Computed values

Cu4La5Zn (P4/mmm, #123) | GGA-PBEsol | electronic density of states near the Fermi level (within about 0.2 eV): 1.060 states/eV per atom
Al2La6O (Fm-3m, #225), neutral V_{O}, 36-atom cell, chemical potentials of the pure elements | GGA-PBEsol | formation energy: 4.9 eV
CaAl2Se4 (I422), (100) surface, 14.9 Å film | r²SCAN | E_vac − E_CBM: 3.1 eV
F2TlV(11-20) surface (R-3m, #166), 4.9 Å thick film | r2SCAN+D3(BJ)-ATM | net spin moment: 0.8 μB per atom